DFT results

Hf6PdGa2 (P-62m, hexagonal) by r²SCAN → electrons per atom (filled shells, Hf 5d) 3.0, band centre from the Fermi level (filled shells, Hf 5d) -1.67 eV, electrons per atom (filled shells, Pd 4d) 9.0, band centre from the Fermi level (filled shells, Pd 4d) -4.49 eV, electrons per atom (filled shells, Ga 4s) 1.1, band centre from the Fermi level (filled shells, Ga 4s) -6.57 eV
Ba4RhAsI2 (P2/m, monoclinic) by r2SCAN+rVV10 → electrons per atom (filled shells, Ba 5p) 6.0, band centre from the valence band top (filled shells, Ba 5p) -13.00 eV, electrons per atom (filled shells, Rh 4d) 9.2, band centre from the valence band top (filled shells, Rh 4d) -0.57 eV, electrons per atom (filled shells, As 4s) 1.8, band centre from the valence band top (filled shells, As 4s) -8.52 eV